compound & space group & system & theory & remark & result \\
\hline
amorphous In2O3 & - & O atom (bonded to 3 In at 2.03 to 2.24 Å), defect-free, quenched sample 6 & HSE06 on r²SCAN geometries & such values missed their lab check; a learned potential made the glass & nuclear quadrupole coupling constant C_Q of ¹⁷O -5.36 MHz \\
amorphous SiO₂ with 4.1 F/nm² & - & etch step (*O)SiF3 + CF3(g) → *OCF3 + SiF3(g) (CF3• breaking the last Si-O back bond, from the O side; once the site has reacted with 1 HF), initial Si site coordination: 3 F at 1.56/1.56/1.57 Å + 1 O at 1.60 Å, A_cell = 1.45 nm² & transition-state theory on ωB97M-V//r²SCAN+rVV10 & r2SCAN+rVV10 missed its lab check on barriers; one patch of a glass that a learned potential made; one site of one small amorphous model; semilocal DFT tends to lower or remove radicals' barriers; the surface is metastable, as it has a lower form & base-10 logarithm of the forward rate per unoccupied site in s⁻¹, from the gas at 1 Torr, 25 °C -41.0; base-10 logarithm of the forward rate per unoccupied site in s⁻¹, from the gas at 1 Torr, 250 °C -22.7; base-10 logarithm of the forward rate per unoccupied site in s⁻¹, from the gas at 1 Torr, 600 °C -12.8; log10 of the rate constant (s⁻¹) from the adsorbed state at 25 °C -32.6; log10 of the rate constant (s⁻¹) from the adsorbed state at 250 °C -13.6 \\
germanium in place of an nickel atom in amorphous Ni₅₀Zr₅₀ & - & averaged over sites & r²SCAN & not checked against measurements; a learned potential made the glass; only 2 sites gave a value; sites were chosen for an easy hop of the host's atom & E_bind to an adjacent Ni vacancy (> 0 for attraction) 0.16 eV; migration barrier into a neighboring Ni vacancy 0.61 eV \\
O-deficient site (V_O) with added H close to the a-HfO₂/a-Al₂O₃ interface & - & 0.1 Å into the a-Al₂O₃ from interface 1 & HSE & one site in one model; the defect moves or rebonds away from this site; a lower structure may be missing; the passivant doesn't stay bonded at the defect; a nearby site is lower; a lower state of another sort isn't counted; includes a wider rearrangement of the stack; not checked against measurements & E_bind of H (isolated-atom reference, positive = stable against loss of the atom), same charge +2 with and without the atom -0.19 eV \\
ferroelectric orthorhombic (Pca2_1) Hf₀.₅Zr₀.₅O₂(111) sandwiched between short-circuited Pt(111) electrodes & - & 6 cation planes thick, ordered alloy, fcc Pt strained to fit the film, abrupt single-domain model, polarization counted from cubic fluorite, with Ta in place of all the outermost cations and 1/2 O added for each outermost cation at its top interface, polarized toward the top interface & LDA on r²SCAN+rVV10 geometries & the same calculation in HSE06 missed its lab check; an electrode reconstructed & Schottky barrier for electrons Φ_Bn (P away from the contact) 1.93 eV; electron injection barrier at the electrode to which the polarization points 1.73 eV; hole Schottky barrier height with polarization pointing away from the interface 2.03 eV; φ_Bp at the interface where P points from the film into the electrode 2.24 eV \\
surface SiH₃N(CH₃)₂ splitting into N(CH₃)₂ and SiH₃, all adsorbed, on Co/Si-terminated CoSi(100) precovered with 8.5 Cl per nm² & - & 1.17 nm² of surface per periodic cell & rev-vdW-DF2 & this method missed its lab check on clean surfaces' barriers; the surface itself rearranges; the layer rearranges into a higher form than its reference, and a lower one may exist; a lower path, on which other bonds change too, may exist; only an estimate, as no saddle converged & E_a from the adsorbed reactant 3.51 eV; E_TS relative to the gas-phase reactant 3.10 eV \\
YAG (Y3Al5O12) & Ia-3d & Er on Al's site, on the 16a site with 6 O neighbours at a mean 1.92 Å, with the pure elements as reservoirs & HSE & the guest's 4f shell is frozen; not checked against measurements & energy of defect formation with the Fermi level at the gap centre -0.09 eV; lowest-formation-energy charge state at midgap 0.00 e; defect formation energy of the 0 charge state for E_F at the valence band edge -0.09 eV \\
Si₀.₅Ge₀.₅(100)-(2×1):H (one H per dimer atom) & - & etch step (*Ge)(*GeH)(*Si)SiH → the surface without it + SiH2(g) (SiH2 leaving, with its neighbour's H), at the Si that starts bonded to H at 1.49, Si at 2.36, Ge at 2.40 and Ge at 2.45 Å, whose 2.40 Å bond breaks, whose 2.36 Å bond breaks, whose 2.45 Å bond breaks, 1.22 nm² cell & r²SCAN+rVV10 & its k-points omit Γ, so the gap may be too wide; one random arrangement of the alloy & highest occupied level of the slab relative to the vacuum level before reaction -5.06 eV; E_LUMO − E_vac of the slab before reaction -3.38 eV \\
P-4m2 phase of Si₃Ge with thallium substituted for 6.25% of its germanium atoms (7.5×10²⁰ dopants per cm³) & - & ordered alloy supercell, periodic charge-neutral doping, pristine r2SCAN lattice constants, SOC not included & TASK on r²SCAN geometries & the same calculation in HSE06 missed its lab check & optical effective mass m*_opt (undoped host, rigid bands, same hole concentration) 0.315 mₑ; unscreened ħω_p (undoped host, rigid bands, same hole concentration) 1.82 eV \\
gas-phase reaction MoOCl4 + SiF(OH)(OSiH3)2 → Mo(OSiF(OSiH3)2)(OH)Cl4 & - & second reactant: a molecular model of a silanol beside a fluoride; surface modeled: silica & r²SCAN-D4//ωB97X-D3(BJ) & not checked against measurements & H(products) − H(reactants) at 298 K 8.4 kJ mol⁻¹ \\
theta-Al₂O₃ & C2/m & diffusion of the S_O-V_O complex, path: the lowest for long-range travel along one line, charge +2 & HSE & a rival form or path lies close; not checked against measurements & lowest principal component of the activation elastic dipole tensor, transition state minus the orientation average of the ground state (positive if the crystal expands) -21.1 eV; ΔP_2 (ΔP_1 ≤ ΔP_2 ≤ ΔP_3), principal values of the saddle-point elastic dipole minus the orientation-averaged ground-state dipole, positive = expansive 4.3 eV; largest eigenvalue of ΔP_ij = P_ij(saddle) − ⟨P_ij(ground state)⟩ averaged over orientations (positive for lattice expansion) 7.7 eV \\
(101̄0) face of GaN with one F adsorbed on each topmost Ga site and one H on each topmost N site & - & etch step *GaF + HCl(g) → *GaF-Cl + H (on 1 N) (HCl splitting its H-Cl bond), computational cell spanning 0.99 nm² in the surface plane & r²SCAN+rVV10 & - & Ga-Cl distance at the transition state (a bond that the reaction forms) 2.67 Å; scissile Cl–H bond length in the transition structure 1.62 Å; lower-bound value of the transition structure's imaginary frequency 1012 cm⁻¹ \\
a Ga dangling bond (backed by three N) near the interface of SiO2 on the polar faces of GaN & - & 0.7 Å into the GaN from interface 1, the Ga face, (0001), of GaN against SiO2, total charge 0, reaction: among the atoms of Ga-H + H2O, a step that breaks Ga-H and O-H and forms Ga-O, Ga-H and H-H & RPBE & one path at one site in one model; a more direct path may be much lower; not checked against measurements & E_a,fwd 0.96 eV; reverse reaction barrier 0.05 eV \\
Ge(111), with one H on each top Ge atom & - & etch step (*Ge)SiH3 + HF(g) + H2O(g) → *GeH + H2O(g) + SiH3F(g) (HF breaking the last Si-Ge back bond, with H2O as the proton's relay), 1.25 nm² cell & HSE06-D3(BJ)//r²SCAN+rVV10 & its k-points omit Γ, so the gap may be too wide & theoretical pre-reaction bandgap of the thin slab with surface states 1.82 eV; highest occupied level of the slab relative to the vacuum level before reaction -4.87 eV; E_LUMO − E_vac of the slab before reaction -3.05 eV; theoretical electronic gap of the thin product slab (surface states included, no gas-phase products present) 1.82 eV; slab HOMO energy vs. vacuum after reaction, with any gas-phase product removed -4.87 eV; lowest unoccupied orbital energy ε_LUMO of the slab relative to E_vac (post-step, any volatile product removed) -3.05 eV \\
single hafnium adatom at an A-type step, with its square microfacet, on Co(0001) & - & - & transition-state theory on r²SCAN+rVV10 with RPBE's prefactor & this method missed its lab check on barriers & step-down hop rate per path at 25 °C 4.5e-05 s⁻¹; step-down hop rate per path at 100 °C 0.089 s⁻¹; step-down hop rate per path at 250 °C 510 s⁻¹; step-down hop rate per path at 400 °C 62000 s⁻¹ \\
NH₃* dissociation to NH₂* and H* on the Al/Co-terminated CoAl(110) surface at a preadsorbed I coverage of 3.3 nm⁻² & - & 0.91 nm² of surface per periodic cell & harmonic transition-state theory on r²SCAN+rVV10//rev-vdW-DF2 & the same calculation in rev-vdW-DF2 missed its lab check on clean surfaces' barriers; the slab's lower magnetic state isn't used & 200 °C forward rate constant, log10(k/s⁻¹) 4.8; 300 °C forward rate constant, log10(k/s⁻¹) 6.2; 400 °C forward rate constant, log10(k/s⁻¹) 7.1; base-10 logarithm of the per-site reverse rate constant in s⁻¹ at 300 °C and unit coverages -0.6 \\
wurtzite AlN(0001) capacitor with Ru(0001) electrodes under short-circuit boundary conditions & - & 8 cation planes thick, hcp Ru strained to fit the film, abrupt single-domain model, with 1/3 H added for each outermost cation at its top interface, polarized away from the top interface & LDA on r²SCAN+rVV10 geometries & not checked against measurements; sensitive to the k-mesh & out-of-plane electric field in the film (negative when opposite to the polarization) 0.8 MV/cm \\
an As dangling bond (backed by two Ga and one As) near the interface of Al2O3 on As-terminated GaAs(001) & - & 1.2 Å into the GaAs from interface 1, the upper As-terminated (001) face of GaAs against Al2O3, total charge -1, reaction: As-H + H in a bond of the channel → bare As + H2 & HISS & one path at one site in one model; the bonds that change differ from those named; more than one step, with one saddle converged; not checked against measurements & E_a,fwd 1.50 eV; reverse reaction barrier 1.30 eV \\
pristine monoclinic HfO₂(001) & - & etch step CF3I(g) → CF3 (on 1 O) + I (on 2 Hf), with the surface's O-Hf and Hf-O formed, and O-Hf and Hf-O parted (CF3I breaking its C-I bond), simulation cell with a 1.06 nm² cross-section parallel to the surface & HSE06-D3(BJ)//r²SCAN+rVV10 & not checked against measurements; the surface is metastable, as it has a lower form & E_ads of the reactant prior to reaction (more negative = stronger binding) -0.80 eV; E(product) − E(separated reactants) -3.37 eV \\
heavily doped InGaZnO₄ (R3m) in which 1.4×10²¹ cerium atoms per cm³ replace 11.1% of the zinc atoms & - & host crystal with unmixed Ga and Zn layers at its undoped r2SCAN lattice constants, regularly spaced neutral dopants, without spin-orbit effects & TASK on r²SCAN geometries & not checked against measurements & mean energy of the minority-spin Ce f level in the conduction band (above the valence band edge) 5.76 eV; bottom of the minority-spin Ce f level in the conduction band (above the valence band edge) 5.25 eV; top of the minority-spin Ce f level in the conduction band (above the valence band edge) 6.66 eV; filling of the minority-spin Ce f level in the conduction band 0.0 %; share on Ce of the minority-spin Ce f level in the conduction band 84 % \\
Ti & P6₃/mmc & free-standing [21̄1̄0] NW (diameter 1.16 nm), 18-atom repeat unit, axial transport at 300 K & RPBE on rescaled r²SCAN geometries & not checked against measurements; partly reconstructed from the ideal cut; a lower magnetic state may have been missed & ballistic conductance at E − E_F = -0.2 eV 8.49 G₀; ballistic conductance at E − E_F = -0.1 eV 8.81 G₀; ballistic conductance at E − E_F = +0.1 eV 9.17 G₀; ballistic conductance at E − E_F = +0.2 eV 8.83 G₀ \\
InP & - & Ba_In, q = -1, no scattering by free electrons or holes & r²SCAN + T-matrix and Boltzmann transport & this method missed its lab check on dopants that give free carriers; the defect's scattering is probably a little low; rough, as an atom is too loosely held to be harmonic; its structure depends on the supercell's size & number density of defects degrading the 300 K lattice thermal conductivity by 10% 1.6e+18 cm⁻³; number density of defects degrading the 300 K lattice thermal conductivity by 50% 2.4e+19 cm⁻³ \\
parallel-stacked CdI₂-type ZnBr₂-on-SnSe₂ bilayer, AbC BcA & - & stacking notation starts at the bottom, capitals mark anions, common in-plane lattice imposed on the layers & optB86b-vdW & not checked against measurements; sensitive to the choice of valence shells & stacking energy relative to AbC AbC 8.40 meV per unit cell; vertical distance between the nearest atomic planes of adjacent layers 3.232 Å \\
gaseous BMe3(NH3) & - & name: amminetrimethylboron & binary-encounter-Bethe (BEB) theory on G0W0 levels//ωB97X-D3(BJ) & not checked against measurements & k_ion (Maxwellian electrons, k_BT = 2 eV) 3.9e-16 m³/s; k_ion (Maxwellian electrons, k_BT = 3 eV) 3.3e-15 m³/s; k_ion (Maxwellian electrons, k_BT = 5 eV) 2.2e-14 m³/s; k_ion (Maxwellian electrons, k_BT = 10 eV) 1.1e-13 m³/s \\